First-principles data

Crystal & Case & Theory & Remark & log10 of net reaction events per site per second at 150 °C, disregarding competing reactions & log10 of net reaction events per site per second at 250 °C, disregarding competing reactions & log10 of net reaction events per site per second at 350 °C, disregarding competing reactions \\
\hline
methylated amorphous SiO2 (a model of SiOCH), with 2.8 Si-CH3 and 1.4 OH per nm² & reaction O-H* + Ru(tmm)(CO)3 → O-Ru(CO)3(tmm·H)* (Ru(tmm)(CO)3 = tricarbonyl(trimethylenemethane)ruthenium) at a full inhibitor layer of acetic acid (bound by AcOH + OH* → C2H3O2* + H2O; 0.7 per nm²), 1.45 nm² cell, gas at 10 Pa & transition-state theory on HSE06-D3(BJ)//r2SCAN+rVV10 & not checked against measurements; one patch of a glass that a learned potential made; the product can fall back, so it assumes a further step that takes 1 s; the slab may have a lower form; with estimated vibrations & -28.9 & -26.0 & -24.1 \\